{"formula": "orthorhombic V3CrSr4O12", "sg": "Cmmm", "xc": "derived from Berry phases for the Born charges (r²SCAN+U)", "maximum principal value of the vanadium Born effective charge tensor [e]": 11.05}